Relaxed structures from a DFT study of SiH3Cl adsorbed on Si-terminated NiSi2(111) precovered with 5.2 CH2CHCH2 per nm²

They can include metastable forms and reference structures, such as a clean host or a free molecule. Learned potentials proposed many of the starting structures, and made any amorphous part.

A slab (C18ClH33Ni36Si73), relaxed in rev-vdW-DF2 with the first 54 atoms held:
161
Lattice="11.5344 0 0 -5.7672 9.9891 0 0 0 32.5" pbc="T T F"
Si 0 2.22 6
Si 3.845 2.22 6
Si 7.69 2.22 6
Si -1.922 5.55 6
Si 1.922 5.55 6
Si 5.767 5.55 6
Si -3.845 8.879 6
Si 0 8.879 6
Si 3.845 8.879 6
Ni 1.922 1.11 6.785
Ni 5.767 1.11 6.785
Ni 9.612 1.11 6.785
Ni 0 4.44 6.785
Ni 3.845 4.44 6.785
Ni 7.69 4.44 6.785
Ni -1.922 7.769 6.785
Ni 1.922 7.769 6.785
Ni 5.767 7.769 6.785
Si 0 0 7.57
Si 3.845 0 7.57
Si 7.69 0 7.57
Si -1.922 3.33 7.57
Si 1.922 3.33 7.57
Si 5.767 3.33 7.57
Si -3.845 6.659 7.57
Si 0 6.659 7.57
Si 3.845 6.659 7.57
Si 1.922 1.11 9.139
Si 5.767 1.11 9.139
Si 9.612 1.11 9.139
Si 0 4.44 9.139
Si 3.845 4.44 9.139
Si 7.69 4.44 9.139
Si -1.922 7.769 9.139
Si 1.922 7.769 9.139
Si 5.767 7.769 9.139
Ni 0 0 9.924
Ni 3.845 0 9.924
Ni 7.69 0 9.924
Ni -1.922 3.33 9.924
Ni 1.922 3.33 9.924
Ni 5.767 3.33 9.924
Ni -3.845 6.659 9.924
Ni 0 6.659 9.924
Ni 3.845 6.659 9.924
Si 0 2.22 10.709
Si 3.845 2.22 10.709
Si 7.69 2.22 10.709
Si -1.922 5.55 10.709
Si 1.922 5.55 10.709
Si 5.767 5.55 10.709
Si -3.845 8.879 10.709
Si 0 8.879 10.709
Si 3.845 8.879 10.709
Si -1.917 3.329 12.286
Si 1.95 3.31 12.285
Si 5.779 3.339 12.299
Si 3.863 6.646 12.289
Si -3.825 6.661 12.297
Si 0.022 6.665 12.288
Si -5.73 9.945 12.29
Si -1.887 9.977 12.296
Si 1.941 9.982 12.301
Ni 0.013 2.182 12.993
Ni 3.866 2.205 13.025
Ni 1.934 5.535 13.003
Ni -1.9 5.554 13.028
Ni 0.038 8.873 13.048
Ni 7.694 2.231 13.055
Ni 5.784 5.572 13.057
Ni 3.872 8.847 13.051
Ni -3.796 8.871 13.066
Si 9.614 1.077 13.718
Si 1.957 1.112 13.842
Si 5.765 1.104 13.82
Si 0.025 4.419 13.757
Si 3.858 4.428 13.805
Si 7.699 4.46 13.82
Si -1.876 7.759 13.843
Si 1.95 7.729 13.856
Si 5.801 7.788 13.9
Si -0.035 2.164 15.345
Si 1.965 5.439 15.43
Si 7.649 2.229 15.507
Si -1.824 5.521 15.465
Si 5.837 5.641 15.526
Si 0.084 8.842 15.515
Si 3.882 8.796 15.544
Si -3.719 8.912 15.506
Si 3.855 2.255 15.561
Ni 9.558 1.076 15.937
Ni 0.041 4.33 15.995
Ni 3.965 4.487 16.032
Ni 5.767 1.071 16.057
Ni 1.912 1.18 16.109
Ni 7.755 4.463 16.064
Ni -1.807 7.729 16.107
Ni 1.978 7.691 16.11
Ni 5.909 7.878 16.204
Si 9.631 3.281 16.82
Si -0.031 0.114 16.853
Si 5.809 3.361 16.942
Si -3.707 6.626 16.907
Si 1.935 9.923 16.898
Si 3.851 0.01 16.952
Si 0.101 6.519 16.951
Si 3.19 6.274 17.491
Si 1.173 2.956 17.559
C 5.821 7.513 18.252
H 5.223 5.485 18.52
H 3.288 3.749 18.632
C 4.771 6.487 18.561
C -0.258 0.697 18.675
C -1.511 2.974 18.663
C 7.23 7.091 18.651
H 5.548 8.453 18.736
C 7.747 0.074 18.831
C -0.176 2.224 18.785
H 7.122 2.64 18.842
C 6.068 2.951 18.841
C 2.221 3.965 18.813
C 2.005 5.492 18.814
C 0.564 6.038 18.761
C 3.614 0.072 18.875
H 5.466 2.034 18.942
H 8.365 0.969 18.999
H -3.688 7.933 18.985
H 10.358 0.295 19.127
H -1.432 3.974 19.125
H -3.229 9.969 19.091
H 0.587 0.261 19.238
H 6.744 0.335 19.192
H 3.88 1.108 19.157
H 9.209 2.469 19.205
H -0.183 5.347 19.181
H 3.434 8.449 19.206
H -0.35 8.86 19.309
H 7.274 6.289 19.403
H 0.519 6.959 19.36
H 4.434 6.606 19.612
C 2.549 8.937 19.62
C -1.366 9.061 19.657
H 0.23 2.451 19.788
H 1.974 3.531 19.802
H 2.439 5.872 19.758
C 5.819 3.819 20.022
H 4.774 4.064 20.244
H 7.827 4.015 20.694
C -1.813 8.383 20.719
C 2.081 8.523 20.803
C 6.771 4.247 20.861
H -2.823 8.528 21.111
H -1.185 7.652 21.233
H 1.209 8.987 21.27
H 2.564 7.711 21.351
H 5.362 8.898 21.489
H 1.147 0.786 21.707
H 6.528 4.844 21.741
Cl 9.89 1.477 22.114
Si -0.073 0.138 22.261
H -5.645 9.803 23.699

A slab (C18ClH33Ni36Si73), relaxed in rev-vdW-DF2 with the first 54 atoms held:
161
Lattice="11.5344 0 0 -5.7672 9.9891 0 0 0 32.5" pbc="T T F"
Si 0 2.22 6
Si 3.845 2.22 6
Si 7.69 2.22 6
Si -1.922 5.55 6
Si 1.922 5.55 6
Si 5.767 5.55 6
Si -3.845 8.879 6
Si 0 8.879 6
Si 3.845 8.879 6
Ni 1.922 1.11 6.785
Ni 5.767 1.11 6.785
Ni 9.612 1.11 6.785
Ni 0 4.44 6.785
Ni 3.845 4.44 6.785
Ni 7.69 4.44 6.785
Ni -1.922 7.769 6.785
Ni 1.922 7.769 6.785
Ni 5.767 7.769 6.785
Si 0 0 7.57
Si 3.845 0 7.57
Si 7.69 0 7.57
Si -1.922 3.33 7.57
Si 1.922 3.33 7.57
Si 5.767 3.33 7.57
Si -3.845 6.659 7.57
Si 0 6.659 7.57
Si 3.845 6.659 7.57
Si 1.922 1.11 9.139
Si 5.767 1.11 9.139
Si 9.612 1.11 9.139
Si 0 4.44 9.139
Si 3.845 4.44 9.139
Si 7.69 4.44 9.139
Si -1.922 7.769 9.139
Si 1.922 7.769 9.139
Si 5.767 7.769 9.139
Ni 0 0 9.924
Ni 3.845 0 9.924
Ni 7.69 0 9.924
Ni -1.922 3.33 9.924
Ni 1.922 3.33 9.924
Ni 5.767 3.33 9.924
Ni -3.845 6.659 9.924
Ni 0 6.659 9.924
Ni 3.845 6.659 9.924
Si 0 2.22 10.709
Si 3.845 2.22 10.709
Si 7.69 2.22 10.709
Si -1.922 5.55 10.709
Si 1.922 5.55 10.709
Si 5.767 5.55 10.709
Si -3.845 8.879 10.709
Si 0 8.879 10.709
Si 3.845 8.879 10.709
Si 7.722 0.004 12.295
Si -1.899 3.337 12.294
Si 1.958 3.308 12.274
Si 5.798 3.331 12.299
Si -3.837 6.656 12.324
Si 0.01 6.663 12.281
Si 3.895 6.654 12.287
Si -5.707 9.965 12.303
Si -1.908 9.961 12.302
Ni 0.038 2.203 13.01
Ni 3.873 2.191 13.012
Ni 1.951 5.54 12.981
Ni -1.901 5.561 13.025
Ni 0.025 8.877 13.023
Ni 3.902 8.865 13.034
Ni 7.719 2.233 13.052
Ni 5.777 5.546 13.103
Ni -3.815 8.858 13.114
Si 9.649 1.095 13.749
Si 1.956 7.751 13.712
Si 5.788 1.106 13.807
Si 0.027 4.443 13.752
Si 3.849 4.401 13.771
Si 1.969 1.107 13.858
Si 7.729 4.458 13.854
Si -1.88 7.758 13.877
Si 5.799 7.766 13.952
Si 0.064 2.224 15.396
Si 2.031 5.53 15.361
Si 3.937 2.227 15.505
Si 7.74 2.222 15.505
Si -1.834 5.551 15.512
Si 0.075 8.851 15.482
Si 3.948 8.914 15.506
Si 5.909 5.643 15.639
Si -3.741 8.93 15.624
Ni 2.023 7.808 15.914
Ni 5.845 1.061 16.046
Ni 9.68 1.147 15.979
Ni 0.106 4.436 15.984
Ni 4.047 4.458 15.989
Ni 1.997 1.22 16.123
Ni 7.794 4.447 16.115
Ni -1.8 7.744 16.144
Ni 5.838 7.851 16.252
Si 2.01 9.961 16.847
Si -1.801 3.331 16.88
Si 5.888 3.295 16.928
Si 0.232 6.597 16.908
Si 3.94 0.02 16.977
Si 0.056 0.152 16.994
Si 3.632 6.535 17.01
Si -3.723 6.687 17.052
Si 1.351 3.154 17.498
H 3.576 3.888 18.382
C 2.554 4.232 18.587
C 2.534 5.782 18.556
C 1.108 6.384 18.628
C -1.288 3.14 18.719
C 7.935 0.023 18.767
C -0.007 0.887 18.783
C 0.076 2.423 18.813
C 5.761 2.894 18.825
H 3.942 8.668 18.842
H 8.303 1.05 18.949
H 4.791 2.373 18.897
H -3.165 9.365 18.86
C -2.239 9.971 18.87
H 6.529 2.13 19.002
C -3.641 6.597 18.983
H -1.213 4.17 19.114
H 1.15 7.377 19.099
H 3.236 0.996 19.193
H 7.891 5.513 19.187
H 1.163 9.96 19.215
H 0.859 0.456 19.309
H 10.638 0.531 19.323
H 9.467 2.632 19.317
H 0.475 5.746 19.275
H -2.662 6.985 19.302
H 5.765 7.01 19.374
C 3.091 9.034 19.429
H 3.071 6.128 19.459
H 2.33 3.904 19.624
H -0.913 8.355 19.564
C 6.778 7.254 19.721
H 0.527 2.693 19.788
H 5.168 4.804 19.775
C -1.269 9.363 19.815
C 5.862 3.96 19.855
C -4.614 8.102 20.747
C 2.949 8.593 20.685
C 6.736 3.94 20.869
C -0.837 9.939 20.944
H 7.445 3.115 20.99
H 3.66 7.89 21.124
H -3.629 8.382 21.129
H 4.61 0.955 21.234
H 6.052 8.546 21.238
H 2.119 8.917 21.317
H 6.785 4.751 21.598
H -0.15 9.424 21.617
H 1.016 4.244 21.774
Cl -1.299 5.992 21.816
H -1.133 3.094 21.985
Si -0.326 4.266 22.418
H -0.194 4.298 23.897

A slab (C18ClH33Ni36Si73), relaxed in rev-vdW-DF2 with the first 54 atoms held:
161
Lattice="11.5344 0 0 -5.7672 9.9891 0 0 0 32.5" pbc="T T F"
Si 0 2.22 6
Si 3.845 2.22 6
Si 7.69 2.22 6
Si -1.922 5.55 6
Si 1.922 5.55 6
Si 5.767 5.55 6
Si -3.845 8.879 6
Si 0 8.879 6
Si 3.845 8.879 6
Ni 1.922 1.11 6.785
Ni 5.767 1.11 6.785
Ni 9.612 1.11 6.785
Ni 0 4.44 6.785
Ni 3.845 4.44 6.785
Ni 7.69 4.44 6.785
Ni -1.922 7.769 6.785
Ni 1.922 7.769 6.785
Ni 5.767 7.769 6.785
Si 0 0 7.57
Si 3.845 0 7.57
Si 7.69 0 7.57
Si -1.922 3.33 7.57
Si 1.922 3.33 7.57
Si 5.767 3.33 7.57
Si -3.845 6.659 7.57
Si 0 6.659 7.57
Si 3.845 6.659 7.57
Si 1.922 1.11 9.139
Si 5.767 1.11 9.139
Si 9.612 1.11 9.139
Si 0 4.44 9.139
Si 3.845 4.44 9.139
Si 7.69 4.44 9.139
Si -1.922 7.769 9.139
Si 1.922 7.769 9.139
Si 5.767 7.769 9.139
Ni 0 0 9.924
Ni 3.845 0 9.924
Ni 7.69 0 9.924
Ni -1.922 3.33 9.924
Ni 1.922 3.33 9.924
Ni 5.767 3.33 9.924
Ni -3.845 6.659 9.924
Ni 0 6.659 9.924
Ni 3.845 6.659 9.924
Si 0 2.22 10.709
Si 3.845 2.22 10.709
Si 7.69 2.22 10.709
Si -1.922 5.55 10.709
Si 1.922 5.55 10.709
Si 5.767 5.55 10.709
Si -3.845 8.879 10.709
Si 0 8.879 10.709
Si 3.845 8.879 10.709
Si 7.722 0.005 12.296
Si -1.899 3.339 12.293
Si 1.958 3.31 12.274
Si 5.797 3.332 12.298
Si -3.838 6.658 12.323
Si 0.01 6.665 12.281
Si 3.896 6.657 12.286
Si -5.707 9.967 12.303
Si -1.908 9.962 12.302
Ni 0.038 2.205 13.01
Ni 3.873 2.193 13.012
Ni 1.952 5.543 12.981
Ni -1.901 5.564 13.024
Ni 0.025 8.879 13.024
Ni 3.903 8.866 13.036
Ni 7.719 2.235 13.052
Ni 5.777 5.548 13.102
Ni -3.815 8.86 13.115
Si 9.65 1.097 13.746
Si 0.028 4.445 13.749
Si 1.956 7.753 13.714
Si 5.788 1.108 13.807
Si 3.849 4.403 13.77
Si 1.969 1.109 13.86
Si 7.729 4.461 13.851
Si -1.88 7.761 13.879
Si 5.8 7.768 13.956
Si 0.066 2.229 15.396
Si 2.031 5.537 15.361
Si 3.936 2.233 15.505
Si 7.739 2.226 15.504
Si -1.836 5.558 15.509
Si 0.073 8.857 15.484
Si 3.951 8.916 15.509
Si 5.91 5.647 15.639
Si -3.741 8.935 15.627
Ni 2.023 7.815 15.916
Ni 5.843 1.067 16.046
Ni 9.681 1.15 15.975
Ni 0.105 4.444 15.981
Ni 4.046 4.465 15.988
Ni 1.997 1.226 16.125
Ni 7.794 4.452 16.11
Ni -1.802 7.749 16.147
Ni 5.841 7.853 16.258
Si 2.01 9.97 16.848
Si -1.802 3.336 16.866
Si 5.886 3.301 16.925
Si 0.231 6.603 16.907
Si 3.939 0.026 16.979
Si 0.055 0.157 16.996
Si 3.631 6.537 17.013
Si -3.72 6.688 17.06
Si 1.345 3.161 17.502
H 3.562 3.89 18.398
C 2.541 4.241 18.594
C 2.529 5.792 18.56
C 1.106 6.401 18.629
C -1.296 3.147 18.704
C 7.939 0.042 18.766
C -0.015 0.894 18.783
C 0.066 2.43 18.81
C 5.75 2.918 18.821
H 3.921 8.652 18.831
H 8.31 1.067 18.948
H 4.797 2.364 18.881
H -3.158 9.36 18.867
C -2.238 9.973 18.873
H 6.539 2.181 19.028
C -3.641 6.572 18.996
H -1.217 4.182 19.088
H 1.155 7.398 19.09
H 3.23 0.995 19.198
H 7.844 5.486 19.185
H 1.167 9.985 19.215
H 0.85 0.466 19.313
H 10.63 0.538 19.323
H 9.457 2.648 19.304
H 0.473 5.768 19.282
H -2.647 6.92 19.321
H 5.783 7.059 19.388
C 3.092 9.05 19.43
H 3.066 6.137 19.463
H 2.307 3.918 19.631
H -0.888 8.373 19.553
H 5.123 4.857 19.695
C 6.803 7.266 19.738
H 0.506 2.701 19.79
C 5.788 3.998 19.844
C -1.255 9.375 19.811
C 2.976 8.646 20.7
C -4.563 8.105 20.767
C 6.563 3.967 20.933
C -0.817 9.957 20.934
H 7.238 3.128 21.128
H 3.686 7.941 21.139
H -3.568 8.353 21.148
H 4.618 0.968 21.229
H 6.12 8.58 21.258
H 2.175 9.01 21.348
H -2.122 5.051 21.51
H 0.259 4.492 21.556
H -0.11 9.457 21.598
H 6.557 4.783 21.658
Si -1.052 4.324 22.242
Cl 10.019 2.303 22.265
H -0.962 4.792 23.65

A slab (C18ClH33Ni36Si73), relaxed in rev-vdW-DF2 with the first 54 atoms held:
161
Lattice="11.5344 0 0 -5.7672 9.9891 0 0 0 32.5" pbc="T T F"
Si 0 2.22 6
Si 3.845 2.22 6
Si 7.69 2.22 6
Si -1.922 5.55 6
Si 1.922 5.55 6
Si 5.767 5.55 6
Si -3.845 8.879 6
Si 0 8.879 6
Si 3.845 8.879 6
Ni 1.922 1.11 6.785
Ni 5.767 1.11 6.785
Ni 9.612 1.11 6.785
Ni 0 4.44 6.785
Ni 3.845 4.44 6.785
Ni 7.69 4.44 6.785
Ni -1.922 7.769 6.785
Ni 1.922 7.769 6.785
Ni 5.767 7.769 6.785
Si 0 0 7.57
Si 3.845 0 7.57
Si 7.69 0 7.57
Si -1.922 3.33 7.57
Si 1.922 3.33 7.57
Si 5.767 3.33 7.57
Si -3.845 6.659 7.57
Si 0 6.659 7.57
Si 3.845 6.659 7.57
Si 1.922 1.11 9.139
Si 5.767 1.11 9.139
Si 9.612 1.11 9.139
Si 0 4.44 9.139
Si 3.845 4.44 9.139
Si 7.69 4.44 9.139
Si -1.922 7.769 9.139
Si 1.922 7.769 9.139
Si 5.767 7.769 9.139
Ni 0 0 9.924
Ni 3.845 0 9.924
Ni 7.69 0 9.924
Ni -1.922 3.33 9.924
Ni 1.922 3.33 9.924
Ni 5.767 3.33 9.924
Ni -3.845 6.659 9.924
Ni 0 6.659 9.924
Ni 3.845 6.659 9.924
Si 0 2.22 10.709
Si 3.845 2.22 10.709
Si 7.69 2.22 10.709
Si -1.922 5.55 10.709
Si 1.922 5.55 10.709
Si 5.767 5.55 10.709
Si -3.845 8.879 10.709
Si 0 8.879 10.709
Si 3.845 8.879 10.709
Si 7.723 0.003 12.295
Si -1.898 3.337 12.293
Si 1.959 3.308 12.274
Si 5.799 3.331 12.298
Si -3.837 6.656 12.323
Si 0.011 6.662 12.281
Si 3.896 6.654 12.287
Si -5.706 9.966 12.303
Si -1.907 9.961 12.302
Ni 0.04 2.203 13.011
Ni 3.875 2.191 13.012
Ni 1.952 5.54 12.981
Ni -1.901 5.561 13.025
Ni 0.026 8.876 13.024
Ni 3.904 8.864 13.035
Ni 7.72 2.232 13.052
Ni 5.778 5.546 13.102
Ni -3.814 8.858 13.115
Si 9.651 1.095 13.747
Si 1.957 7.75 13.713
Si 5.789 1.105 13.807
Si 0.028 4.443 13.753
Si 3.85 4.4 13.77
Si 1.971 1.107 13.86
Si 7.73 4.458 13.852
Si -1.879 7.758 13.879
Si 5.801 7.766 13.954
Si 0.069 2.225 15.398
Si 2.032 5.53 15.361
Si 3.941 2.228 15.506
Si 7.742 2.221 15.504
Si -1.835 5.55 15.51
Si 0.076 8.849 15.483
Si 3.953 8.912 15.507
Si 5.911 5.643 15.638
Si -3.738 8.931 15.626
Ni 2.026 7.807 15.914
Ni 5.847 1.059 16.046
Ni 9.685 1.146 15.976
Ni 0.106 4.439 15.985
Ni 4.048 4.458 15.989
Ni 2.002 1.222 16.125
Ni 7.794 4.445 16.111
Ni -1.799 7.742 16.146
Ni 5.843 7.85 16.254
Si 2.014 9.962 16.845
Si -1.802 3.331 16.878
Si 5.888 3.295 16.927
Si 0.233 6.597 16.91
Si 3.945 0.016 16.978
Si 0.06 0.153 16.993
Si 3.633 6.531 17.011
Si -3.719 6.683 17.055
Si 1.349 3.158 17.503
H 3.566 3.886 18.417
C 2.543 4.239 18.6
C 2.534 5.789 18.56
C 1.111 6.398 18.632
C -1.295 3.134 18.717
C 7.949 0.023 18.762
C -0.004 0.888 18.78
C 0.071 2.423 18.81
C 5.755 2.891 18.821
H 3.943 8.649 18.81
H 8.312 1.051 18.948
H 4.787 2.365 18.881
H -3.161 9.371 18.87
C -2.23 9.968 18.874
H 6.524 2.128 19.002
C -3.648 6.564 18.989
H -1.222 4.161 19.12
H 1.16 7.397 19.09
H 3.257 0.998 19.191
H 7.841 5.477 19.174
H 1.179 9.954 19.213
H 0.868 0.461 19.303
H 10.647 0.526 19.326
H 9.465 2.62 19.314
H 0.479 5.767 19.288
H -2.657 6.913 19.322
H 5.772 7.04 19.371
C 3.113 9.035 19.416
H 3.074 6.137 19.46
H 2.297 3.922 19.637
H -0.946 8.33 19.585
C 6.789 7.249 19.727
H 0.51 2.7 19.788
H 5.154 4.8 19.772
C -1.26 9.356 19.815
C 5.839 3.949 19.863
C 3.007 8.622 20.683
C -4.584 8.084 20.761
C 6.684 3.912 20.9
C -0.771 9.95 20.912
H 7.385 3.082 21.033
H 3.726 7.923 21.116
H -3.591 8.327 21.149
H 4.729 0.988 21.176
H 2.072 1.644 21.232
H 6.093 8.55 21.251
H 2.206 8.974 21.338
H 6.715 4.715 21.638
H -0.079 9.433 21.578
Cl -0.575 1.459 22.412
Si 1.488 1.531 22.595
H 1.944 0.283 23.261
H 1.842 2.724 23.409
